Calculated properties

Compound & Space group & Case & Method & Remark & Result \\
\hline
cubic yttrium oxide & - & defect pair of Si substituting for Y and Si substituting for Y (Si$_{Y}$–Si$_{Y}$), charge +2, C1 symmetry, local vibrational mode: the 5th highest of 8 & r2SCAN & - & kinetic energy distribution (KED) fraction for one of the two Si atoms in the defect 0.33; highest single-atom kinetic energy fraction of the mode among 4 O neighbors at 1.69 Å from the defect Si atom 0.31; fractional contribution to the mode's kinetic energy from the 2nd largest contributor of 4 oxygen atoms 1.69 Å from the defect's silicon 0.09; E$_{kin}$(atom)/E$_{kin}$(mode) for the other of the two Si atoms in the defect 0.06; mode kinetic energy fraction on O at 1.68 Å from the defect's Si 0.04; kinetic energy distribution (KED) fraction for the 3rd most contributing of 4 O atoms located 1.69 Å from the defect Si 0.04 \\
the reaction SiH* → H* + Si* on Pt(111) & - & - & harmonic transition-state theory on RPBE//rev-vdW-DF2 & - & log10 of the forward rate constant in s⁻¹ at 200 °C 4.7; log10 of the forward rate constant in s⁻¹ at 300 °C 6.2; log10 of the forward rate constant in s⁻¹ at 400 °C 7.2; common logarithm of the rate constant of the back reaction in s⁻¹ per site, at 300 °C and unit coverages 6.3 \\
polar Pca2₁ HfO$_2$ with cation-site fractions of 3.12% Y and 3.12% V & - & stress-free cell, one SQS of composition Hf$_{30}$YVO$_{64}$, uniform +P to -P reversal, polar ↔ spacer layers & LDA & not checked against measurements; another path to the same state is lower & polarization reversal barrier 112.6 meV per formula unit \\
monolayer HfS2 on a polar monolayer of α-In2Se3-type Ga2S3 & - & 1×1 on 1×1 cells, the polar layer strained to fit, the polar layer's dipole towards HfS2, which lies on its fourfold side & optB86b-vdW & not checked against measurements; this method probably binds layers somewhat too strongly & interlayer binding energy E$_b$ 20.85 meV Å⁻² \\
short-circuited TiN(111)/ZrO$_2$(001)/TiN(111) capacitor with a polar Pca2_1 film and Ti-terminated electrodes & - & 8 cation planes thick, rock-salt TiN strained to fit the film, abrupt single-domain model, polarization counted from cubic fluorite, with 1/2 O added and 1/2 H added for each outermost cation at its top interface, at the bottom electrode & TASK on r²SCAN+rVV10 geometries & the same calculation in r2SCAN+rVV10 missed its lab check; a band edge is near the Fermi level in r2SCAN+rVV10, so carriers may spill into the film; electrons in the film probably pin an interface's barrier; includes any change in the interface's bonding & change in the interfacial barrier E$_C$ − E$_F$ on ferroelectric switching (P away from minus toward the electrode) 0.92 eV \\
(101) surface of α-cristobalite SiO$_2$ with a single-silanol density of 4.9 nm⁻² & - & C atom (in C5H14OSbSiTe; bonded to 2 H, O and C) of the adsorbed product of the step O-Sb(OEt)2* + Te(SiMe3)2 → O-Sb(OEt)(Te(SiMe3))* + SiMe3(OEt) (earlier: Sb(OEt)3 binds at O-H and loses OEt as EtOH), surface concentration Γ = 0.61 nm⁻² & r²SCAN ΔSCF on r²SCAN+rVV10 geometries & its lab check passed, but had no case like this; the product may have lower forms; less sure, as electrons probably drifted into a level that the hole pulls down & E$_B$(C 1s) (adsorbate-free surface E$_{vac}$ = 0, calibrated to one experimental line) 291.92 eV \\
polar orthorhombic hafnium oxide & Pca2$_1$, no. 29 & defect pair of Al substituting for Hf and F substituting for O (Al$_{Hf}$–F$_{O}$), charge -1, spin 1/2, on the O site with 3 Hf at a mean 2.10 Å, about C1 symmetry, nucleus: Hf with 6 O at 2.05 to 2.38 Å and 1 F at 2.47 Å, with the most spin & PBEsol on HSE06 geometries & this charge is never the stable one; the electron may be partly the host's own & Voronoi atomic spin population ρ 0.228 electrons \\
SiI$_2$OCH(CH$_2$N(CH$_3$)$_2$)(CH$_3$) on the Ni/Si-terminated (010) surface of NiSi (axes b < a < c) & - & - & rev-vdW-DF2 & the surface itself rearranges & net atoms-in-molecules (AIM) charge of the adsorbate -0.37 e; change in work function due to adsorption of one adsorbate per 1.73 nm² -1.01 eV; highest harmonic vibrational frequency of the adsorbate 3049 cm⁻¹ \\
4H-silicon carbide & P6$_3$mc, no. 186 & defect pair of B substituting for Si and Be substituting for Si (B$_{Si}$–Be$_{Si}$), 4H polytype, charge 0, spin 1/2, on the hexagonal site of Si and the hexagonal site of Si, about C1 symmetry, nucleus: C with 1 Be at 1.82 Å and 3 Si at 1.86 to 1.87 Å, with the most spin & HSE06 & the cell is far too small for this state & A$_{iso}$(¹³C) 9.55 MHz; anisotropic ¹³C HFC A$_{aniso}$ (A∥ = A$_{iso}$ + 2A_aniso) 10.1 MHz; Voronoi atomic spin population ρ 0.096 electrons; integrated s spin density inside the atomic PAW sphere 0.003 electrons; l = 1 component of the spin population in the atom's PAW sphere 0.058 electrons \\
In-Zn-O in the amorphous phase (In:Zn at. ratio 1:1) & - & O atom (neighbours Zn at 1.93 Å (which has 4 O), Zn at 1.95 Å (4 O), Zn at 2.17 Å (4 O), In at 2.20 Å (5 O); 2.61 Å from the defect) at an O vacancy (charge +2; the missing O was bonded to 1 In and 3 Zn; nearest metals In at 1.9 Å, Zn at 2.2 Å, Zn at 2.6 Å, Zn at 3.0 Å and Zn at 3.3 Å) & r2SCAN & such values missed their lab check; a learned potential made the glass; includes a lasting rearrangement of the glass & ¹⁷O C_Q -3.55 MHz; asymmetry η$_Q$ of the quadrupole coupling tensor 0.45 \\
reaction Ta(Cp)* + H* → Ta* + CpH* on N-terminated ε-TaN(10-11) & - & - & harmonic transition-state theory on r²SCAN+rVV10//rev-vdW-DF2 & the same calculation in rev-vdW-DF2 missed its lab check on barriers; only an estimate, as no saddle converged & log10 of the forward rate constant in s⁻¹ at 200 °C, per site at unit coverages -34.8; log10 of the forward rate constant in s⁻¹ at 300 °C, per site at unit coverages -26.3; log10 of the forward rate constant in s⁻¹ at 400 °C, per site at unit coverages -20.2; common logarithm of the rate constant of the back reaction in s⁻¹ per site, at 300 °C and unit coverages -7.1 \\
ruthenium interstitial embedded in the layer of an unsupported 2H-WS$_2$ monolayer & - & - & HSE06 & the same atoms are lower as another defect; a hybrid suits the metal reservoir poorly; not checked against measurements & neutral-defect formation energy with μ_Ru from hcp Ru 5.62 eV \\
ZnO (wurtzite), Cd content 8.33% of cation sites & - & (0001) thin film, in-plane biaxial strain +1%, one Zn$_{44}$Cd$_4$O$_{48}$ quasirandom supercell, homogeneous ferroelectric switching along the path through the planar h-BN-like configuration & LDA & not checked against measurements & polarization reversal barrier 209.5 meV per formula unit; ΔE(reversed − initial), same dopant site occupancy 0.0 meV per formula unit; P$_s$ along c (ΔP/2) 81.6 μC/cm² \\
amorphous In-Ga-Zn oxide (In:Ga:Zn = 4:1:1) & - & Ga atom (with a share of the trapped electrons; neighbours O at 1.86, 1.91 and 1.96 Å; nearest metal In at 2.78 Å; 4.8 Å from the defect) at an O vacancy holding one H (charge -1; as H on metal; the missing O was bonded to 3 In; nearest metals In at 2.0 Å, In at 2.1 Å, In at 2.3 Å, In at 3.1 Å and In at 3.3 Å) & HSE06 on r²SCAN geometries & such values missed their lab check; a learned potential made the glass; metals trap two of the electrons, and in HSE06 such forms are almost never as stable as charge +1; includes a lasting rearrangement of the glass & nuclear quadrupole coupling constant C_Q of ⁷¹Ga 16.9 MHz; asymmetry η$_Q$ of the quadrupole coupling tensor 0.63 \\
GaP(110) at zero adsorbate coverage & - & etch step *Ga + *PH2 + HBr(g) → *Ga-Br + PH3(g) (HBr turning PH2 into PH3; once the site has reacted with 2 HBr), 1.25 nm² supercell & r²SCAN+rVV10 & not checked against measurements; a higher saddle may lie on the way; the saddle covers only a later part of the step & activation barrier relative to the adsorbed state 0.78 eV; transition-state energy relative to the separated reactants 0.22 eV \\
Ga-Zn-O in the amorphous phase (Ga:Zn at. ratio 2:1) & - & Zn atom (bonded to 4 O; 2.80 Å from the defect) at an O vacancy (charge +2; the missing O was bonded to 2 Ga and 2 Zn; nearest metals Ga at 2.2 Å, Zn at 2.4 Å, Ga at 2.4 Å, Zn at 2.7 Å and Zn at 2.8 Å) & HSE06 on r²SCAN geometries & such values missed their lab check; a learned potential made the glass & ⁶⁷Zn NMR quadrupolar coupling parameter C_Q 19.8 MHz \\
polar orthorhombic (Pca21) ZrO2 with Be on 3.12% of the cation sites and compensating vacancies on 1.56% of the O sites & - & clamped to the polar phase's (111) plane at 0% biaxial strain, in its own lowest orientation, one quasi-random Zr31BeO63 cell & HSE06 on r²SCAN+rVV10 geometries & not checked against measurements & energy referenced to the polar Pca21 film -0.1 meV per formula unit \\
the reaction Rh(C2H4)* → Rh* + C2H4* on Rh(100) & - & - & harmonic transition-state theory on RPBE//rev-vdW-DF2 & an earlier saddle may be higher & log10 of the forward rate constant in s⁻¹ at 200 °C 5.8; log10 of the forward rate constant in s⁻¹ at 300 °C 6.9; log10 of the forward rate constant in s⁻¹ at 400 °C 7.7; common logarithm of the rate constant of the back reaction in s⁻¹ per site, at 300 °C and unit coverages 9.9 \\
x = 1.75 composition of a-SiOₓ modeled by Si$_{40}$O$_{70}$ & - & reaction Si-O + HBr → Si-Br + H-O of one molecule with one Si-O bond, in the pre-reactive complex for attack at Si in 4-fold O coordination, at a typical 1.63 Å bond to a leaving O that links 2 Si at an angle of 137° & r²SCAN+rVV10 & the glass is a bond-switching model & Si···O separation of the attacked centre and the leaving atom 1.63 Å; Si–Br distance (attacked atom to the molecule's Br) 4.05 Å; separation between the incoming molecule's Br and the transferred H 1.43 Å; d(O_leaving–H_transferred) 2.99 Å \\
[Zn(C$_5$H$_7$O$_2$)$_2$(H$_2$O)$_2$](aq) & - & octahedral, singlet, ligand bound by 4 carbonyl O; ligand, in any protonation state: acetylacetonate & B3LYP-D4/C-PCM with 12 explicit outer waters & - & mean bond length from Zn to the ligand's carbonyl O 2.088 Å; mean Zn–O(water) bond distance 2.155 Å; number of solute–H···OH₂ hydrogen bonds to the outer waters 4; number of hydrogen bonds accepted from outer-sphere water molecules 6 \\
Pd2Si & P-62m & Ta migration by the vacancy mechanism, on Pd's site, paired with a vacancy of Pd, rich limits set by the pure elements or spontaneous vacancies, ignoring other compounds & r2SCAN & this method missed its lab check; diffusion in real samples may be far faster & activation energy of diffusion with equilibrium vacancies, Pd-rich 3.12 eV; activation energy of diffusion with equilibrium vacancies, Si-rich 2.09 eV \\
diffusion of B toward the bulk at the Si/Ti-terminated Ti$_5$Si$_3$(0001) surface & - & 2.1 × 10¹⁴ B atoms/cm², migration from the most favorable site no deeper than 2.15 Å to the most favorable one 2.15–4.3 Å deep & rev-vdW-DF2 & not checked against measurements & E$_a$ (overall, without ZPE) 3.42 eV; ZPE correction to E$_a$ -0.04 eV; kinetic prefactor (300 °C) 9.2e+12 s⁻¹ \\
germanium-silicon bond oxidation by an aqueous etchant of H$_2$O$_2$ plus HF in the GeH$_3$-SiH$_3$ cluster used to model SiGe & - & 3 extra explicit H2O, preassociated etchant at 1 mol/L, multistep oxidation & ωB97M-V/SMD//B3LYP-D4 & this method missed its lab check & ΔG(separated reactants → reactant complex) at 25 °C 23.7 kJ mol⁻¹; free energy ΔG$_{int}$ at 25 °C of the reaction intermediate prior to bond scission relative to the free reactants 108.9 kJ mol⁻¹; Gibbs energy of the second transition state relative to the separated reactants (Ge-O forms, Ge-Si breaks, O-O breaks and 2 H transfers, 25 °C) 128.4 kJ/mol; ΔG$_{PC}$ relative to isolated reactants (T = 25 °C) -410.8 kJ mol⁻¹ \\
beta-gallium oxide & - & Ca substituting for Ga (Ca$_{Ga}$), 6-fold O-coordinated Ga site, mean distance 2.00 Å, total magnetic moment 2 μB for q = +1 and 1 μB for q = 0, metastable configuration for q = 0 & DD-r²SCAN & - & charge-state transition level (0/+1) referenced to the VBM 1.24 eV; charge-state transition level (0/+1) under the CBM 4.31 eV \\
the gas-phase ligand exchange ZrF4 + SiH2Cl2 → ZrHF3 + SiHCl2F & - & - & CCSD(T)//ωB97X-D3(BJ) & not checked against measurements; its basis overbinds saddles with such heavy atoms, so the barrier is probably too low & relative enthalpy ΔH of the singlet TS in step 1 of 2 at 298 K (separated reactants as zero) 65.8 kJ mol⁻¹ \\
wurtzite gallium nitride & P6$_3$mc, no. 186 & defect pair of S substituting for N and a N monovacancy (S$_{N}$–V$_{N}$), charge +1, C1 symmetry, local vibrational mode: the 2nd highest of 3, in a phonon gap & r2SCAN & - & fractional contribution of the defect's sulfur atom to the kinetic energy of the mode 0.76; mode KE fraction on one Ga (2.25 Å from defect S) 0.10; mode KE fraction on one Ga (2.28 Å from defect S) 0.05; mode KE fraction on one Ga (2.26 Å from defect S) 0.04; tilt of the defect S atom's oscillation direction away from the c-axis 63 degrees \\
reaction Mo(CH3NCH2)(N(CH3)2)* → Mo(N(CH3)2)* + CH3NCH2* on Si-terminated Mo3Si(110) precovered with 14.8 Si per nm² & - & supercell area of 1.35 nm² & rev-vdW-DF2 & this method missed its lab check on clean surfaces' barriers; the surface itself rearranges; the layer has a lower arrangement that the search missed; the saddle has no imaginary mode on a rigid slab & barrier height from the adsorbed reactant to the transition state 0.54 eV; reverse activation energy relative to the separately adsorbed products 1.32 eV \\
gas-phase ligand-exchange reaction SiHCl$_2$CH$_3$ + Al(CH$_3$)$_3$ → SiHCl(CH$_3$)$_2$ + Al(CH$_3$)$_2$Cl & - & - & ωB97M-V//ωB97X-D3(BJ) & not checked against measurements & ΔH$_{rxn}$ at 298 K -79.6 kJ mol⁻¹; ΔG$_r$ at 1 bar and 100 °C -80.5 kJ mol⁻¹; ΔG$_r$ at 1 bar and 200 °C -81.0 kJ mol⁻¹; ΔG$_r$ at 1 bar and 300 °C -81.6 kJ mol⁻¹; ΔG$_r$ at 1 bar and 400 °C -82.1 kJ mol⁻¹ \\
trivalent silicon center bonded to one Si and two O atoms near the interface in SiO$_2$-covered Si$_{0.75}$Ge$_{0.25}$(110) strained to match Si & - & 1.4 Å into the amorphous SiO2 from interface 1, total charge 0, reaction: Si-F + H2O → Si-OH + HF & RPBE & one path at one site in one model; an end point may not be fully relaxed; the reactants have a lower arrangement; not checked against measurements & reaction energy (negative = exothermic) -0.44 eV \\
the gas-phase silylation SiBr4 + Si2Cl6 → SiBr3SiCl3 + SiBrCl3 & - & - & transition-state theory with Eckart tunneling on PW6B95-D3(BJ)//ωB97X-D3(BJ) & not checked against measurements & log10 of the high-pressure-limit rate constant (cm³ molecule⁻¹ s⁻¹) at 100 °C -57.5; log10 of the high-pressure-limit rate constant (cm³ molecule⁻¹ s⁻¹) at 200 °C -48.6; log10 of the high-pressure-limit rate constant (cm³ molecule⁻¹ s⁻¹) at 300 °C -42.8; log10 of the high-pressure-limit rate constant (cm³ molecule⁻¹ s⁻¹) at 400 °C -38.7 \\
TiI₄ on the Al-terminated (110) surface of Al₃Ti precovered with 6.4 I/nm² & - & slab area 1.4 × 10⁻¹⁴ cm² per cell & RPBE//rev-vdW-DF2 & the same calculation in rev-vdW-DF2 missed its lab check on clean surfaces; the layer has a lower arrangement that the search missed & adsorption energy, with more negative values meaning stronger binding 0.30 eV \\
clean iridium (111) surface & - & ordered monolayer of the alcohol C8H18O (R-OH → RO* + ½ H2, R = octyl), 5.24 × 10¹⁴ molecules/cm², 1 per cell & BEEF-vdW on rev-vdW-DF2 geometries & not checked against measurements & substrate work function before coating 5.72 eV \\